First-principles data

With LAK on r2SCAN geometries, we obtain for an O atom (bonded to 1 In and 2 Ga at 1.86 to 2.19 Å) in amorphous In-Ga-Zn oxide (In:Ga:Zn = 2:1:3) (defect-free, quenched sample 5) (remark: such values missed their lab check; a learned potential made the glass) a nuclear quadrupole coupling constant C_Q of ¹⁷O of 4.59 MHz.

With r2SCAN molecular dynamics, we obtain for the recoil ejection of H from the surface of (111)-oriented copper with 1.5 × 10¹⁴ hydrogen atoms/cm² added to its bare surface (0.66 nm² slab at 0 K, outermost H with 3 bonds to substrate Cu, launched at 2.719 eV along the outward normal, single run) a potential energy change ΔV at 2.43 fs along the trajectory of 0.51 eV, a potential energy change ΔV at 5.37 fs along the trajectory of 1.48 eV, a potential energy change ΔV at 9.68 fs along the trajectory of 2.23 eV and a potential energy change ΔV at 15.17 fs along the trajectory of 2.47 eV.

Calculations on C on O's site next to interstitial H in HfO2 (Pca21) (charge +3, at a 3-fold site of O, C1 symmetry, local vibrational mode: the 5th highest of 5, mainly a stretch of O-C) with r2SCAN (remark: its lab check passed, but had no case like this) yield a deuterium isotopic shift Δν in the harmonic approximation (D substituted for the defect H) of -16.6 cm-1, a harmonic frequency ratio r = ω(H)/ω(D) for deuterium substitution of the defect's hydrogen of 1.019, a Δω_harm (¹²C→¹³C at defect C) of -20.9 cm-1 and a ¹⁶O → ¹⁸O isotope shift of the harmonic frequency for an O atom 1.46 Å from the defect C atom of -13.1 cm-1.

Calculations on the etch step (*O)3Si(CH3) + HF(g) + HF(g) → (*O)3SiF + CH4(g) + HF(g) (HF replacing CH3, with a second HF as the proton's relay) on α-SiO2 (cristobalite) (101) with 4.9 surface Si-CH3 moieties per nm² (1.63 nm² slab model) with transition-state theory on HSE06-D3(BJ)//r2SCAN+rVV10 with a ωB97M-V cluster correction (remark: r2SCAN+rVV10 missed its lab check on barriers) yield a log base 10 of the per-second reaction rate constant of the adsorbed species at 25 °C of -26.8, a log base 10 of the per-second reaction rate constant of the adsorbed species at 250 °C of -10.4 and a log base 10 of the per-second reaction rate constant of the adsorbed species at 600 °C of -1.8.

Calculations on the recoil ejection of H from the surface of H-terminated Si(110) (one H per surface Si) after addition of 0.8 HF per nm² (H atom 1.14 Å below the topmost atom, with 1 H-Si bond to the surface, recoil along the outward surface normal, 1.25 nm² cell, 0 K) with PBEsol on r2SCAN geometries (remark: the same calculation in r2SCAN missed its lab check on differences between elements' cohesive energies) yield a rigid dissociation energy for loss of neutral H (no atoms relaxed) of 3.67 eV.

With rev-vdW-DF2, we obtain for the splitting of surface-bound SiH2Cl2 into adsorbed SiH2Cl and one chlorine adatom on the silicon-terminated (110) face of Mo3Si precovered with 5.9 iodine atoms per square nanometer (lateral cell area: 1.35 nm²) (remark: the saddle has no imaginary mode on a rigid slab; the layer rearranges into a higher form than its reference, and a lower one may exist; DFT didn't follow the whole path) a length of the breaking Si-Cl bond in the transition state of 3.05 Å, a net QTAIM charge on the adsorbate in the transition state of -0.62 e and a ΔE_ZPE‡ for the forward reaction of -0.03 eV.

With PBE0-D3(BJ)/SMD//B3LYP-D4, we obtain for the aqueous oxidation of the Si-Si bond of SiF2-Si on an edge of a ten-atom cage cut from silicon and capped with H, as on a (100) face (a cluster model of silicon) by ClO⁻ (3 further explicit waters, etchant at 1 mol/L, one-step oxidation) (remark: this method missed its lab check; the change with temperature is unreliable; rough, as its top isn't a saddle; only the oxidant's O transfer was searched, and its Cl transfer may be much faster) a log10 of the per-bond transition state theory rate in s⁻¹ at 80 °C in 1 M etchant of 4.7.

With harmonic transition-state theory on optB88-vdW//rev-vdW-DF2, we obtain for the reaction BH2F* → BHF* + H* on Rh(100) (remark: the same calculation in rev-vdW-DF2 missed its lab check on barriers; no saddle, as the path falls straight to the products; further bonds break past the saddle) a decadic logarithm of the forward rate coefficient in s⁻¹ at 200 °C of 12.2, a decadic logarithm of the forward rate coefficient in s⁻¹ at 300 °C of 12.2, a decadic logarithm of the forward rate coefficient in s⁻¹ at 400 °C of 12.2, a log10 of the reverse reaction rate per site in s⁻¹ at unit coverages and 300 °C of 1.9 and a common logarithm of the reaction probability per molecule striking the surface from the gas at 300 °C of -0.5.